Simulation summary

crystal & space group & functional & result \\
\hline
AlInTe3 & No. 9 & r2SCAN+rVV10 & nearest neighbours (Al–Te) 2.55 Å; nearest neighbours (In–Te) 2.74 Å \\
BaP10 & Cmc21 & r2SCAN + spin-orbit coupling & undoped Seebeck coefficient with scattering by density of states (900 K) 218 μV/K \\